First-principles data

Within r²SCAN+rVV10, MgSn2Sb2 (Cmc21) is found to have an unscreened intraband plasma energy of 2.89 eV, a minimum unscreened plasma energy over polarizations of 1.79 eV, a lowest plasmon energy ħω_pl of 13.93 eV, a LSPR quality factor −ε′/ε″ (λ = 633 nm) of 0.08, a solar absorptivity of the opaque material of 33 % and a daylight transmission at 10 nm thickness of 11 %.

Within r²SCAN+rVV10, ThSbTe (P4/nmm) is found to have an unscreened intraband plasma energy of 4.22 eV, a minimum unscreened plasma energy over polarizations of 1.05 eV, a lowest plasmon energy ħω_pl of 16.07 eV, a solar absorptivity of the opaque material of 54 %, a daylight transmission at 10 nm thickness of 43 % and a width of the energy range where the principal components of Re ε differ in sign of 0.82 eV.

Ta3W4Mo2 (P-3m1) was studied in r2SCAN, where its unscreened intraband plasma energy equals 6.81 eV, its minimum unscreened plasma energy over polarizations equals 6.45 eV, its lowest plasmon energy ħω_pl equals 15.26 eV, its LSPR quality factor −ε′/ε″ (λ = 633 nm) equals 0.15, its solar absorptivity of the opaque material equals 35 % and its daylight transmission at 10 nm thickness equals 18 %.

ZrCuGeAs (P4/nmm) was studied in r2SCAN, where its unscreened intraband plasma energy equals 3.08 eV, its minimum unscreened plasma energy over polarizations equals 1.77 eV, its lowest plasmon energy ħω_pl equals 18.15 eV, its solar absorptivity of the opaque material equals 47 %, its daylight transmission at 10 nm thickness equals 22 % and its width of the energy range where the principal components of Re ε differ in sign equals 0.00 eV.

Within r2SCAN, Mg2RuIn (Immm) is found to have an unscreened intraband plasma energy of 4.04 eV, a minimum unscreened plasma energy over polarizations of 2.74 eV, a lowest plasmon energy ħω_pl of 13.83 eV, a solar absorptivity of the opaque material of 50 %, a daylight transmission at 10 nm thickness of 36 % and a width of the energy range where the principal components of Re ε differ in sign of 0.00 eV.

Within r2SCAN, CaScZrIr2 (I-4m2) is found to have an unscreened intraband plasma energy of 3.75 eV, a minimum unscreened plasma energy over polarizations of 3.03 eV, a lowest plasmon energy ħω_pl of 10.81 eV, a solar absorptivity of the opaque material of 50 %, a daylight transmission at 10 nm thickness of 27 % and a width of the energy range where the principal components of Re ε differ in sign of 0.00 eV.

CrFeNi (I4mm) was studied in r2SCAN, where its unscreened intraband plasma energy equals 2.13 eV, its minimum unscreened plasma energy over polarizations equals 1.83 eV, its lowest plasmon energy ħω_pl equals 13.08 eV, its LSPR quality factor −ε′/ε″ (λ = 633 nm) equals 0.02, its solar absorptivity of the opaque material equals 39 % and its daylight transmission at 10 nm thickness equals 15 %.

Within r2SCAN, Ti2Mo6Al (C2/m) is found to have an unscreened intraband plasma energy of 3.14 eV, a minimum unscreened plasma energy over polarizations of 2.97 eV, a lowest plasmon energy ħω_pl of 22.43 eV, a solar absorptivity of the opaque material of 35 %, a daylight transmission at 10 nm thickness of 14 % and a width of the energy range where the principal components of Re ε differ in sign of 0.00 eV.

Within r2SCAN, La2Pd15Ag2 (R-3m) is found to have an unscreened intraband plasma energy of 3.14 eV, a lowest plasmon energy ħω_pl of 8.31 eV, a LSPR quality factor −ε′/ε″ (λ = 633 nm) of 0.16, a solar absorptivity of the opaque material of 38 %, a daylight transmission at 10 nm thickness of 25 % and a width of the energy range where the principal components of Re ε differ in sign of 0.00 eV.

CaY2CSb (P4/mmm) was studied in r2SCAN, where its unscreened intraband plasma energy equals 3.46 eV, its minimum unscreened plasma energy over polarizations equals 3.32 eV, its lowest plasmon energy ħω_pl equals 13.43 eV, its solar absorptivity of the opaque material equals 60 %, its daylight transmission at 10 nm thickness equals 51 % and its width of the energy range where the principal components of Re ε differ in sign equals 0.00 eV.

Ta5Ir4Pd (P4/mmm) was studied in r2SCAN, where its unscreened intraband plasma energy equals 6.44 eV, its minimum unscreened plasma energy over polarizations equals 5.09 eV, its lowest plasmon energy ħω_pl equals 14.72 eV, its solar absorptivity of the opaque material equals 38 %, its daylight transmission at 10 nm thickness equals 21 % and its width of the energy range where the principal components of Re ε differ in sign equals 0.00 eV.

Within r2SCAN, La3Pt6Zn2 (Im-3m) is found to have an unscreened intraband plasma energy of 2.68 eV, a lowest plasmon energy ħω_pl of 12.35 eV, a LSPR quality factor −ε′/ε″ (λ = 633 nm) of 0.23, a solar absorptivity of the opaque material of 45 %, a daylight transmission at 10 nm thickness of 29 % and an average imaginary part of the interband relative permittivity (800–2500 nm) of 39.

Within r2SCAN, ZrNb2N (P4/nmm) is found to have an unscreened intraband plasma energy of 4.59 eV, a minimum unscreened plasma energy over polarizations of 3.45 eV, a lowest plasmon energy ħω_pl of 11.86 eV, a LSPR quality factor −ε′/ε″ (λ = 633 nm) of 0.45, a solar absorptivity of the opaque material of 35 % and a daylight transmission at 10 nm thickness of 25 %.

Within r2SCAN, Pt5AgAs (P4/mmm) is found to have an unscreened intraband plasma energy of 5.58 eV, a lowest plasmon energy ħω_pl of 22.47 eV, a LSPR quality factor −ε′/ε″ (λ = 633 nm) of 0.63, a solar absorptivity of the opaque material of 32 %, a daylight transmission at 10 nm thickness of 21 % and a width of the energy range where the principal components of Re ε differ in sign of 0.00 eV.

CaIr2As2 (P4/nmm) was studied in r2SCAN, where its unscreened intraband plasma energy equals 3.84 eV, its minimum unscreened plasma energy over polarizations equals 2.06 eV, its lowest plasmon energy ħω_pl equals 19.85 eV, its LSPR quality factor −ε′/ε″ (λ = 633 nm) equals 0.15, its solar absorptivity of the opaque material equals 46 % and its daylight transmission at 10 nm thickness equals 34 %.

YCu4P3 (P4/nmm) was studied in r2SCAN, where its unscreened intraband plasma energy equals 3.04 eV, its minimum unscreened plasma energy over polarizations equals 2.67 eV, its lowest plasmon energy ħω_pl equals 17.99 eV, its solar absorptivity of the opaque material equals 52 %, its daylight transmission at 10 nm thickness equals 22 % and its width of the energy range where the principal components of Re ε differ in sign equals 0.00 eV.